DFT results

Sr4HfO6 (R-3c), interstitial cobalt atom (Co_i)
functional: the study of a defect (r2SCAN, against HSE06's band edges)
defect formation energy at mid-gap under the most favorable growth conditions: 3.29 eV
energy to form the interstitial from its elemental reservoir at a mid-gap Fermi level: 3.29 eV

CaGa2O4 (P21/c), Pd on Ga's site
functional: the study of a defect (r2SCAN, against HSE06's band edges)
defect formation energy at mid-gap under the most favorable growth conditions: 1.97 eV

Bi12SnO20 (I23), interstitial sulfur atom (S_i)
functional: the study of a defect (r2SCAN, against HSE06's band edges)
defect formation energy at mid-gap under the most favorable growth conditions: 2.24 eV
energy to form the interstitial from its elemental reservoir at a mid-gap Fermi level: 1.30 eV

CuCdGaS3 (Cm), vacancy on the sulfur sublattice (V_S)
functional: the study of a defect (r2SCAN, against HSE06's band edges)
defect formation energy at mid-gap under the most favorable growth conditions: 1.12 eV

In8SbAs7 (F-43m), interstitial Ga
functional: the study of a defect (r2SCAN+rVV10, against HSE06's band edges)
defect formation energy at mid-gap under the most favorable growth conditions: 1.42 eV
energy to form the interstitial from its elemental reservoir at a mid-gap Fermi level: 1.26 eV

CuZn2GaTe4 (I-42m), substitutional lithium impurity at the zinc site (Li_Zn)
functional: the study of a defect (r2SCAN, against HSE06's band edges)
defect formation energy at mid-gap under the most favorable growth conditions: -0.16 eV

ordered CdSe0.8S0.2 (P3m1), substitutional sodium impurity at the cadmium site (Na_Cd)
functional: the study of a defect (r2SCAN+rVV10, against HSE06's band edges, with one trapped carrier's self-interaction removed)
defect formation energy at mid-gap under the most favorable growth conditions: 0.65 eV

Ba2Bi2O5 (P21/c), interstitial arsenic atom (As_i)
functional: the study of a defect (r2SCAN, against HSE06's band edges)
defect formation energy at mid-gap under the most favorable growth conditions: 2.92 eV
energy to form the interstitial from its elemental reservoir at a mid-gap Fermi level: 1.26 eV